## 4H-SiC(0001), with one OH on each top Si atom, band of the rock of CH3 bonded to Si (mixed with the Si-O stretch of OH bonded to Si; the highest in wavenumber of 3 such; 3 modes per cell) at the reacting site after the step O-H* + SiMe3(NMe2) → O-SiMe3* + HNMe2, 1.0 nm² cell
PBEsol results
remark: not checked against measurements; an idealized termination; the product may have lower forms
infrared intensity per cell for polarization perpendicular to the surface: 60 km/mol

## amorphous GaZnO_x (Ga/Zn = 1/1), O atom (neighbours Ga at 1.86 Å (which has 3 O), Ga at 1.89 Å (4 O), Zn at 1.99 Å (4 O); H at 2.16 Å; 2.16 Å from the defect) at an O vacancy with one H 3.9 Å away (charge -1; as H on metal; the missing O was bonded to 3 Ga; the metals nearest to the vacant site are Ga at 1.3 Å, Ga at 1.5 Å, Zn at 1.8 Å, Zn at 3.2 Å and Zn at 3.3 Å)
HSE06 on r²SCAN geometries results
remark: such values missed their lab check; a learned potential made the glass; metals trap two of the electrons
NQCC C_Q for ¹⁷O: 6.50 MHz
asymmetry parameter of the nuclear quadrupole interaction: 0.13

## alpha-Al₂O₃ (R3̄c, rhombohedral), Co dopant on an Al site, charge +1, spin 1/2, about C3 symmetry, nucleus: Co with 6 O at 1.86 to 1.90 Å, part of the defect and with the most spin
PBEsol on HSE06 geometries results
remark: transition-metal guests' couplings missed their lab check; the orbital term is left out, and may be large
A_iso(⁵⁹Co): -105 MHz
axial hyperfine interaction constant b for Co-59 (A∥ = a + 2b): 139 MHz

## Al(CH₃)₂Cl* → Al(CH₃)₂* + Cl* over Al-terminated Al₃Ti(110) in the presence of 3.6 CH₃CH(CH₃)O per nm², slab area 1.4 × 10⁻¹⁴ cm² per cell
rev-vdW-DF2 results
remark: this method missed its lab check on clean surfaces' barriers; the layer rearranges into a higher form than its reference, and a lower one may exist; an adsorbed state may be short-lived; the saddle has no imaginary mode on a rigid slab
E_a from the adsorbed reactant: 0.50 eV